Calculated properties

Task: estimate the r2SCAN+rVV10 result for Mg2HfO4 (Imma).
Answer: energy of formation -3.31 eV per atom

Q: What does GGA-PBE give for CsScO2 (P6_3mc, hexagonal)?
A: The energy of formation is -2.68 eV per atom.

Q: What does r2SCANh give for CsTeO2F (Cm, monoclinic)?
A: The energy of formation is -1.74 eV per atom.

Q: What does optB86b-vdW give for Nd2N (R-3m, rhombohedral)?
A: The energy of formation is -0.98 eV per atom.